DFT results

crystal & symmetry & method & net magnetization [μ_B/atom] \\
\hline
AgPSr & P6_3/mmc & PBE & 0.0 \\
Ba4LaSbTe4 & I4/mmm & r2SCAN+rVV10 & 0.0 \\